Task: estimate the rVV10 result for MgGe<sub>5</sub>O<sub>6</sub> (space group Pmm2).
Answer: m<sub>e</sub>* 0.50 m_e

Q: What does DFT-LDA give for Na4SeSO8 (space group F222)?
A: The m<sub>e</sub>* is 0.68 m_e.

Task: estimate the DFT-LDA result for AlGaCl<sub>6</sub> (space group C2).
Answer: m<sub>e</sub>* 1.89 m_e

Q: What does vdW-DF give for In<sub>4</sub>Te<sub>2</sub>SeS (space group Pm) (remark: doubtful: the gap is so narrow that the bands may be inverted)?
A: The m<sub>e</sub>* is 0.08 m_e.

Q: What does GLLB-SC give for a sheet of MoTeSe?
A: The m<sub>e</sub>* is 0.57 m_e.

Task: estimate the DFT (PBEsol) result for Mg2LaTaO6 (space group R-3) (remark: doubtful).
Answer: m<sub>e</sub>* 1.11 m_e

Task: estimate the PBE+D3(BJ) result for a sheet of BiSbTe<sub>3</sub> (space group P2/m) (1-layer-thick film).
Answer: m<sub>e</sub>* 0.10 m_e

Q: What does DFT (PBE) give for Na<sub>2</sub>Sr<sub>6</sub>BiSbO<sub>12</sub> (space group R-3)?
A: The m<sub>e</sub>* is 0.56 m_e.

Task: estimate the DFT (PBEsol) result for Hf<sub>4</sub>Zr<sub>2</sub>Ni<sub>3</sub>Pt<sub>3</sub>Ge<sub>6</sub> (space group Pmm2).
Answer: m<sub>e</sub>* 0.60 m_e

Q: What does LAK give for MgGeAsP (space group I2<sub>1</sub>2<sub>1</sub>2<sub>1</sub>) (remark: doubtful)?
A: The m<sub>e</sub>* is 0.18 m_e.

Task: estimate the r2SCAN meta-GGA result for β-tritin tetranitride.
Answer: m<sub>e</sub>* 0.11 m_e

Task: estimate the DFT (PBEsol) result for LaYP2O8 (space group I-4m2) (remark: doubtful).
Answer: m<sub>e</sub>* 1.17 m_e